| Formula | Symmetry | Case | Method | Average DOS within approximately ±0.4 eV of the Fermi level [states/eV per atom] |
|---|---|---|---|---|
| Si5C | P2/m, No. 10 | arsenic substitutional on silicon (site 3 of 5), site fraction 1/20 | r2SCAN+SOC | 0.104 |